Calculated properties

At the ωB97X-D3(BJ) level, gaseous Hacnac (name: 4-methylamino-3-penten-2-one) shows a Hirshfeld charge on the O atom of -0.30 e.